Calculations on a Sn-on-Zn antisite (SnZn) in tetragonal Cu₂ZnSnS₄ (copper zinc tin sulfide) (I4̄2m, tetragonal) with r²SCAN with HSE06 band edges (remark: further charges may be stable) yield a zero-phonon line energy E_ZPL for capture of an electron by the defect with charge +2 of 0.62 eV, a Franck–Condon relaxation energy on electron trapping by the +2 charge state of 0.42 eV, a mean phonon energy E_ph for capture of an electron by the +2 charge state of 28 meV, a lower bound on the HR factor for electron capture at charge +2 of 14.8 and a classical energy barrier to non-radiative electron capture by the defect in charge state +2 of 0.02 eV.

With PBE0, we obtain for a Ti-on-Hf substitution next to a Hf vacancy defect (TiHf–VHf) in zircon-type HfSiO₄ (remark: the host may rearrange around Ti_Hf–v_Hf(+1)) a trap level E_t − E_v (+1/0) of 1.33 eV.